NaO<sub>4</sub>PdPt (Imma)
functional: r²SCAN
Néel point: 38 K
magnetic transition temperature from mean-field theory (MFT): 51 K
Curie–Weiss temperature: -29 K
energy span of the magnon dispersion: 33 meV
maximum spin-wave velocity: 15 km/s
min. magnon speed: 9.8 km/s

SiPI (Pca21)
functional: r²SCAN+rVV10
Si–P nearest-neighbor distance: 2.24 Å
Si–I nearest-neighbor distance: 2.47 Å

Ag<sub>3</sub>CsGd<sub>2</sub>Se<sub>5</sub> (Cmcm)
functional: r²SCAN+rVV10
K/G: 2.10
longitudinal sound velocity: 3.42 km/s
transverse wave speed c<sub>T</sub>: 1.84 km/s
mean sound speed: 2.06 km/s
T<sub>D</sub>: 206 K
lower limit of lattice thermal conductivity: 0.45 W/(m·K)

C<sub>2</sub>H<sub>6</sub>CsNO<sub>4</sub>S<sub>2</sub> (P2<sub>1</sub>/c)
functional: r²SCAN+rVV10
energy spacing of the two uppermost valence bands: 0.00 eV

CrF<sub>8</sub>H<sub>2</sub>Na<sub>2</sub> (C2/m)
functional: r²SCAN+U
conduction-band density-of-states effective mass: 20 m_0
conduction band effective density of states N<sub>c</sub> at room temperature: 2.2e+21 per cm³
ΔE to next CB (same spin): 2.47 eV
energy offset to the CBM of the other spin channel: 1.47 eV
effective mass of holes: 16 m_0
m<sub>h</sub>* (DOS): 12 m_0

Ag<sub>2</sub>Ba (I4<sub>1</sub>/amd)
functional: r²SCAN
number of 5p electrons per barium atom in filled states: 6.0
occupied Ba 5p band centre relative to E<sub>F</sub>: -14.28 eV
number of 4d electrons per silver atom in filled states: 9.9
occupied Ag 4d band centre relative to E<sub>F</sub>: -4.91 eV

Ag<sub>3</sub>Bi<sub>3</sub>Se<sub>8</sub>Zr (R-3m)
functional: r²SCAN+rVV10
principal component of the electric field gradient at the zirconium site: 0.59 ×10²¹ V/m²
EFG asymmetry parameter η at the Zr site: 0.00
magnitude of e²qQ/h at the Zr site: 2.53 MHz
highest ν<sub>NQR</sub>(Zr): 0.759 MHz

NRhZr<sub>6</sub> (P-1)
functional: r²SCAN
Zr–N nearest-neighbor distance: 2.20 Å
Zr–Rh nearest-neighbor distance: 2.61 Å